Computed values

MgNiO2 [P4/mmm], neutral Ni vacancy, Ni-rich by r²SCAN+U → defect formation enthalpy ΔH_f 3.69 eV
BaEuF₅ [C2/c, no. 15] by r²SCAN → D_calc 5.87 g/cm3, energy relative to competing phases -7 meV per atom, cohesive energy (E_coh) 5.33 eV atom⁻¹
Ca₂Pt₆Ge [C2/m, no. 12], F interstitial defect by r²SCAN → F binding energy (one added atom) 2.29 eV, partial atomic volume of a single added F atom 6.2 Å3, change in total magnetization of the cell upon insertion of one F atom 0.00 μB
CaBi₂Se₄ [R3̄m, no. 166] by r²SCAN → electron density-of-states effective mass 0.25 m₀, hole density-of-states effective mass 0.35 m₀, averaged hole mass from the r2SCAN meta-GGA 0.37 m₀, minimum energy separation to the next conduction band for states near the CBM 0.42 eV, effective electron mass m_n* in the direction of lowest mass 0.17 m₀, electron effective mass in the heaviest direction 0.64 m₀
La₂TiO₅ [Pnma, no. 62] by DD-r²SCANH with spin-orbit coupling → theoretical band gap E_g 6.07 eV
(101̄1)-oriented 6H-BaTcO₃ surface [P6₃/mmc, no. 194] by r²SCAN → non-dissociative H₂ adsorption energy with the r2SCAN functional -0.27 eV
HoAu3(NO2)4(NO3)16 [P-1], (100) surface by r²SCAN+rVV10 → surface energy per unit area 0.30 J/m2
CaFe₂Si₂ [I4/mmm, no. 139] by r²SCAN → average energy of a set of vacancies 2.10 eV
Sc7Mg5 [Cm] by r²SCAN → largest site-resolved magnetic moment 0.50 μB, magnetization 0.00 T, absolute spin polarisation at the Fermi level 0.00 %, lowest energy among non-FM spin configurations, referenced to FM -5 meV per magnetic atom
(111)-oriented Nb₄WSi₃ surface [I4/mcm, no. 140] by r²SCAN → surface energy per unit area 2.51 J/m2
Pd3Sn2 [Ibam], (010) surface by the study of adsorption in HSE06+D4 (starting from r²SCAN's structures) → HSE06-D4 E_ad of H 0.03 eV, ΔE_ads(CO) at the HSE06-D4 level -0.48 eV, HSE06-D4 adsorption energy of H relative to that of CO 0.51 eV
PdCu₇ [Fm3̄m, no. 225] by r²SCAN → elongation ratio of the Wulff shape 1, Wulff shape flatness 1, ⟨γ⟩_Wulff 1.63 J/m2, E_form (5 nm NP) 0.110 eV atom⁻¹, equilibrium crystal shape (ECS) sphericity Ψ 0.94, contribution of {100} to the surface area of the equilibrium crystal shape (ECS) 22.3 %
Nb2Cu3Sb4 [P63/mmc] by r²SCAN → average energy of a set of vacancies 0.95 eV
Sc₄C₂S [Cmcm, no. 63] by r²SCAN+rVV10 → rigidity modulus 83 GPa, tensile modulus 202 GPa
ordered MgSe₀.₂S₀.₈ [I4/mmm, no. 139] by r²SCAN+rVV10 → D_calc 3.03 g/cm3, energy relative to competing phases 11 meV per atom, cohesive energy (E_coh) 4.05 eV atom⁻¹
(101̄4)-oriented LaScO₃ surface [R3̄c, no. 167] by the study of adsorption in HSE06+D4 (starting from r²SCAN's structures) → ΔE_ads(OH) at the HSE06-D4 level 1.11 eV
ScRh₃P [I4mm, no. 107] by r²SCAN → magnetization M 0.00 μ_B/atom
Ca3Au4Ga7 [Immm] by r²SCAN → D_calc 8.49 g/cm3, energy relative to competing phases 41 meV per atom, cohesive energy (E_coh) 3.39 eV atom⁻¹, density of states at the Fermi energy 0.33 per eV per atom
TiSn15Te16 [Im-3m] by r²SCAN+rVV10 → rigidity modulus 24 GPa, tensile modulus 60 GPa
weberite-type Pr₃NbO₇ by r²SCAN → formation energy per atom -3.47 eV atom⁻¹
Mn₅Si [C2/m, no. 12] by r²SCAN → D_calc 6.12 g/cm3, energy relative to competing phases 71 meV per atom, cohesive energy (E_coh) 3.58 eV atom⁻¹, density of states at the Fermi energy 0.76 per eV per atom
Cd₂SiS₄ [I4̄2m, no. 121] by G0W0 from r²SCAN (with r²SCAN's spin-orbit coupling added) → theoretical E_g^dir (G0W0+SOC) 4.09 eV, theoretical G₀W₀+SOC gap difference E_g(direct) − E_g(fundamental) 0.43 eV
DyAgTe₂ [P4̄2₁m, no. 113] by HSE06 (remark: 4f levels left out) → theoretical band gap E_g 1.42 eV
(110)-oriented CsCl-type RuAl surface by the study of adsorption in HSE06 (starting from r²SCAN's structures) → ΔE_ads(CO) at the HSE06 level -2.362 eV